{"compound": "tetragonal HgCdTe2(001) [zincblende (100)]/tetragonal CaHI(001) junction", "method": "r2SCAN+rVV10 with HSE06 band edges", "valence band discontinuity ΔE_v (positive if higher in HgCdTe2) [eV]": 1.71, "conduction band discontinuity ΔE_c (positive if higher in HgCdTe2) [eV]": -1.77}
{"compound": "I41/amd BaCu2O2(100) on I41/amd SrCu2O2(100)", "method": "r2SCAN+rVV10 with HSE06 band edges", "valence band discontinuity ΔE_v (positive if higher in BaCu2O2) [eV]": 0.0803, "conduction band discontinuity ΔE_c (positive if higher in BaCu2O2) [eV]": -0.429}
{"compound": "R-3c LaAlO3(01-12) on Pnma Na2S5(001), fit 3", "method": "r2SCAN+rVV10", "closest atomic contact across the interface [Å]": 1.62}
{"compound": "CoAl(110) on HfO2(−111) (baddeleyite structure)", "method": "r2SCAN+rVV10", "remark": "this method failed a lab check: a work of adhesion's change between two substrates", "interfacial cleavage energy [J/m2]": 1.30, "adhesion work (no more than twice the surface energy of the metal) [J/m2]": 1.30, "contact angle [°]": 121}
{"compound": "Cd3W in contact with amorphous Al2O3", "method": "r2SCAN meta-GGA", "remark": "a learned potential made the glass", "vacuum work function of the separated metal slab [eV]": 3.85, "unrelaxed work of separation [J/m2]": 0.724}
{"compound": "CuPt-ordered GaAs0.5P0.5", "space_group": "R3m", "method": "r2SCAN+rVV10", "average volume per atom [A^3/atom]": 21}
{"compound": "F-43m ScAuSn(110) on P42/mnm TiO2(110)", "method": "r2SCAN+rVV10", "work of separation (WoS) [J/m2]": 1.72, "closest atomic contact across the interface [Å]": 1.94, "interface dipole potential [eV]": -0.650}
{"compound": "cubic ZrCoBi(100) with a cubic Ag(100) overlayer", "method": "r2SCAN+rVV10", "closest atomic contact across the interface [Å]": 2.48, "interface dipole potential [eV]": 0.605}
{"compound": "tetragonal InPS4(100)/orthorhombic Sr3Sn2O7(100) junction", "method": "r2SCAN+rVV10 with HSE06 band edges", "valence band discontinuity ΔE_v (positive if higher in InPS4) [eV]": -0.986, "conduction band discontinuity ΔE_c (positive if higher in InPS4) [eV]": -1.65}
{"compound": "zircon (ZrSiO4)", "method": "r2SCAN meta-GGA", "density [g/cc]": 4.63, "energy above the convex hull of competing phases [meV/atom]": -40, "cohesive energy [eV/atom]": 7.04, "measured": "density = 4.68 g/cm³ (zircon, 298 K, approximate)"}
{"compound": "interface of AlAsSb (87.5% Sb) with AlGaSb (6.25% Al), (001) orientation, at the in-plane lattice constant of Al0.0625Ga0.9375Sb", "method": "HSE06 + spin-orbit coupling", "conduction band discontinuity ΔE_c (positive if higher in Al0.0625Ga0.9375Sb) [eV]": -0.391, "valence band discontinuity ΔE_v (positive if higher in AlAs0.125Sb0.875) [eV]": -0.475, "computed band gap of AlAs0.125Sb0.875 [eV]": 1.50, "computed band gap of Al0.0625Ga0.9375Sb [eV]": 0.637}
{"compound": "cubic PbSe(110) with a cubic BeSe(110) overlayer", "method": "r2SCAN+rVV10", "work of separation (WoS) [J/m2]": 0.353, "closest atomic contact across the interface [Å]": 2.29, "interface dipole potential [eV]": 1.38}